[HSE06 at r2SCAN's lattice] alpha-alumina, silicon–germanium defect pair (Si_Al–Ge_Al), charge -2, C3 symmetry: mean distance from Si to 3 O neighbours (for the defect's Si) = 1.629 Å